Simulation summary

Crystal; Space group; Theory; Result
rhombohedral Gd3ScO6; R-3, rhombohedral; r2SCAN; "root-mean-square displacement of Gd along one axis at 298 K 0.064 Å; root-mean-square displacement of Sc along one axis at 298 K 0.067 Å; root-mean-square displacement of O along one axis at 298 K 0.078 Å"
Fe6Si2B; P-62m; r2SCAN; "root-mean-square displacement of Fe along one axis at 298 K 0.067 Å; root-mean-square displacement of Si along one axis at 298 K 0.068 Å; root-mean-square displacement of B along one axis at 298 K 0.079 Å"
orthorhombic Ba2FeS3; Pnma, orthorhombic; r2SCAN+rVV10; "root-mean-square displacement of Ba along one axis at 298 K 0.098 Å; root-mean-square displacement of Fe along one axis at 298 K 0.099 Å; root-mean-square displacement of S along one axis at 298 K 0.099 Å"
β-Ti2Se; -; r2SCAN; "root-mean-square displacement of Ti along one axis at 298 K 0.070 Å; root-mean-square displacement of Se along one axis at 298 K 0.065 Å"
Zr2Sb; I4/mmm; r2SCAN; "root-mean-square displacement of Zr along one axis at 298 K 0.089 Å; root-mean-square displacement of Sb along one axis at 298 K 0.079 Å"
beta-nickel oxalate; -; r2SCAN+U; "root-mean-square displacement of Ni along one axis at 298 K 0.081 Å; root-mean-square displacement of C along one axis at 298 K 0.076 Å; root-mean-square displacement of O along one axis at 298 K 0.088 Å"
tetragonal PrCu2Si2; I4/mmm, tetragonal; r2SCAN; "root-mean-square displacement of Pr along one axis at 298 K 0.067 Å; root-mean-square displacement of Cu along one axis at 298 K 0.086 Å; root-mean-square displacement of Si along one axis at 298 K 0.074 Å"
orthorhombic Rb2Ni3S4; Fmmm, orthorhombic; r2SCAN; "root-mean-square displacement of Rb along one axis at 298 K 0.148 Å; root-mean-square displacement of Ni along one axis at 298 K 0.112 Å; root-mean-square displacement of S along one axis at 298 K 0.119 Å"
Ba3Cr2WO9; P63/mmc; r2SCAN+U; "root-mean-square displacement of Ba along one axis at 298 K 0.075 Å; root-mean-square displacement of Cr along one axis at 298 K 0.057 Å; root-mean-square displacement of W along one axis at 298 K 0.050 Å; root-mean-square displacement of O along one axis at 298 K 0.078 Å"
orthorhombic Na3Fe2S4; Pnma, orthorhombic; r2SCAN; "root-mean-square displacement of Na along one axis at 298 K 0.158 Å; root-mean-square displacement of Fe along one axis at 298 K 0.107 Å; root-mean-square displacement of S along one axis at 298 K 0.122 Å"
monoclinic Ba2CaF8; Cm, monoclinic; r2SCAN; "root-mean-square displacement of Ba along one axis at 298 K 0.100 Å; root-mean-square displacement of Ca along one axis at 298 K 0.106 Å; root-mean-square displacement of F along one axis at 298 K 0.134 Å"
zinc blende SnGe; -; r2SCAN; "root-mean-square displacement of Sn along one axis at 298 K 0.101 Å; root-mean-square displacement of Ge along one axis at 298 K 0.101 Å"
rhombohedral strontium nitride (Sr3N2); R-3, rhombohedral; r2SCAN; "root-mean-square displacement of Sr along one axis at 298 K 0.096 Å; root-mean-square displacement of N along one axis at 298 K 0.108 Å"
Zn3MnSe4; P-43m; r2SCAN; "root-mean-square displacement of Zn along one axis at 298 K 0.115 Å; root-mean-square displacement of Mn along one axis at 298 K 0.114 Å; root-mean-square displacement of Se along one axis at 298 K 0.100 Å"
trigonal LaHfNbO6; P-31c, trigonal; r2SCAN; "root-mean-square displacement of La along one axis at 298 K 0.090 Å; root-mean-square displacement of Hf along one axis at 298 K 0.075 Å; root-mean-square displacement of Nb along one axis at 298 K 0.073 Å; root-mean-square displacement of O along one axis at 298 K 0.090 Å"
tetragonal LaIr2Si2; I4/mmm, tetragonal; r2SCAN; "root-mean-square displacement of La along one axis at 298 K 0.067 Å; root-mean-square displacement of Ir along one axis at 298 K 0.057 Å; root-mean-square displacement of Si along one axis at 298 K 0.066 Å"
RbBe2PH2; Cmcm; r2SCAN; "root-mean-square displacement of Rb along one axis at 298 K 0.147 Å; root-mean-square displacement of Be along one axis at 298 K 0.118 Å; root-mean-square displacement of P along one axis at 298 K 0.114 Å; root-mean-square displacement of H along one axis at 298 K 0.171 Å"
CrB-type ScGa; -; r2SCAN; "root-mean-square displacement of Sc along one axis at 298 K 0.086 Å; root-mean-square displacement of Ga along one axis at 298 K 0.084 Å"
gamma-selenium dioxide; -; r2SCAN+rVV10; "root-mean-square displacement of Se along one axis at 298 K 0.108 Å; root-mean-square displacement of O along one axis at 298 K 0.134 Å"
orthorhombic Cu2GaF6; Pnnm, orthorhombic; r2SCAN; "root-mean-square displacement of Cu along one axis at 298 K 0.114 Å; root-mean-square displacement of Ga along one axis at 298 K 0.099 Å; root-mean-square displacement of F along one axis at 298 K 0.132 Å"
trigonal ThAg2P2; P-3m1, trigonal; r2SCAN; "root-mean-square displacement of Th along one axis at 298 K 0.073 Å; root-mean-square displacement of Ag along one axis at 298 K 0.112 Å; root-mean-square displacement of P along one axis at 298 K 0.080 Å"
rhombohedral NaCrSe2; R-3m, rhombohedral; r2SCAN; "root-mean-square displacement of Na along one axis at 298 K 0.130 Å; root-mean-square displacement of Cr along one axis at 298 K 0.081 Å; root-mean-square displacement of Se along one axis at 298 K 0.087 Å"
tetragonal bismuth oxybromide; P4/nmm, tetragonal; r2SCAN+rVV10; "root-mean-square displacement of Bi along one axis at 298 K 0.093 Å; root-mean-square displacement of O along one axis at 298 K 0.090 Å; root-mean-square displacement of Br along one axis at 298 K 0.109 Å"
trigonal YScCF2; P3m1, trigonal; r2SCAN; "root-mean-square displacement of Y along one axis at 298 K 0.066 Å; root-mean-square displacement of Sc along one axis at 298 K 0.075 Å; root-mean-square displacement of C along one axis at 298 K 0.075 Å; root-mean-square displacement of F along one axis at 298 K 0.092 Å"
BaInGeF; P4/nmm; r2SCAN+rVV10; "root-mean-square displacement of Ba along one axis at 298 K 0.116 Å; root-mean-square displacement of In along one axis at 298 K 0.115 Å; root-mean-square displacement of Ge along one axis at 298 K 0.122 Å; root-mean-square displacement of F along one axis at 298 K 0.124 Å"
cubic KEuIrH6; F-43m, cubic; r2SCAN; "root-mean-square displacement of K along one axis at 298 K 0.109 Å; root-mean-square displacement of Eu along one axis at 298 K 0.101 Å; root-mean-square displacement of Ir along one axis at 298 K 0.088 Å; root-mean-square displacement of H along one axis at 298 K 0.165 Å"
hexagonal zinc telluride (ZnTe); P6_422, hexagonal; r2SCAN+rVV10; "root-mean-square displacement of Zn along one axis at 298 K 0.137 Å; root-mean-square displacement of Te along one axis at 298 K 0.112 Å"
trigonal YCuZnP2; P3m1, trigonal; r2SCAN; "root-mean-square displacement of Y along one axis at 298 K 0.076 Å; root-mean-square displacement of Cu along one axis at 298 K 0.105 Å; root-mean-square displacement of Zn along one axis at 298 K 0.094 Å; root-mean-square displacement of P along one axis at 298 K 0.077 Å"
LaRh3B; Pm-3m; r2SCAN; "root-mean-square displacement of La along one axis at 298 K 0.074 Å; root-mean-square displacement of Rh along one axis at 298 K 0.076 Å; root-mean-square displacement of B along one axis at 298 K 0.082 Å"
triclinic CaTi4O8; P-1, triclinic; r2SCAN+U; "root-mean-square displacement of Ca along one axis at 298 K 0.096 Å; root-mean-square displacement of Ti along one axis at 298 K 0.074 Å; root-mean-square displacement of O along one axis at 298 K 0.080 Å"
hexagonal Mg2Co3O8; P6_3mc, hexagonal; r2SCAN+U; "root-mean-square displacement of Mg along one axis at 298 K 0.071 Å; root-mean-square displacement of Co along one axis at 298 K 0.056 Å; root-mean-square displacement of O along one axis at 298 K 0.070 Å"
monoclinic CuSc2B4O10; P2_1/c, monoclinic; r2SCAN; "root-mean-square displacement of Cu along one axis at 298 K 0.066 Å; root-mean-square displacement of Sc along one axis at 298 K 0.063 Å; root-mean-square displacement of B along one axis at 298 K 0.059 Å; root-mean-square displacement of O along one axis at 298 K 0.065 Å"